Computed values

According to HSE06, a (110)-oriented surface of tin mercury selenide SnHg3Se4 (Pmn21, #31) (11.4-Å-thick slab) has a calculated band gap of 1.5 eV.